{"compound": "otherwise clean Ge(001)-(2×1) surface", "system": "reaction CH(CH3)2* → H* + C3H6(g) (β-hydride elimination; the group's β H atom goes to a surface Ge atom that is two bonds from its site) at the two atoms of one dimer (Ge-CH(CH3)2 and Ge-H), 2.56 nm² surface cell", "method": "rev-vdW-DF2//r2SCAN+rVV10", "remark": "not checked against measurements", "activation barrier [eV]": 1.65, "barrier for the back reaction of the adsorbed products [eV]": 0.63, "ΔE‡_overall, largest rise from any state to a subsequent one, desorption step included [eV]": 1.70}
{"compound": "dehydroxylated α-quartz SiO2(0001) with siloxane bridges", "system": "etch step (*O)SiF3 + H2O(g) → *OH + SiF3(OH)(g) (H2O breaking the last Si-O back bond; once the site has reacted with 3 HF), 1.44 nm² surface cell", "method": "RPBE//r2SCAN+rVV10", "remark": "r2SCAN+rVV10 missed its lab check on barriers", "activation barrier relative to the adsorbed reactants [eV]": 1.37, "E_TS (relative to separated reactants) [eV]": 1.14, "transition-state energy relative to the adsorbed products [eV]": 1.43}